Simulation summary

crystal & functional & remark & result \\
\hline
one C atom on free-standing pristine monolayer 1H-MoS2 & r2SCAN+rVV10 & bonds of the sheet break open; a trap on the path costs more to leave; only between two bound sites, not for getting free & ΔE$_{ZPE}$ for permeation through the sheet, starting from the adsorption site -0.03 eV \\
one Sr atom on suspended single-layer 1T-PtS$_{2}$ with a closest-spaced pair of V_S, one per face & r2SCAN+rVV10 & this method missed its lab check; the empty opening is metastable & E$_{sheet}$ + E$_{free}$ atom − E$_{sheet}$+atom at the most stable site 5.33 eV; saddle-point energy for permeation relative to the free atom -2.82 eV; energy at the most stable site relative to bulk Sr -3.35 eV; transition-state energy for passing through the sheet, relative to bulk Sr -0.84 eV; lowest-energy-site energy with respect to an adatom on the pristine monolayer -2.29 eV; transition-state energy for passing through the sheet, relative to an adatom on the pristine sheet 0.22 eV \\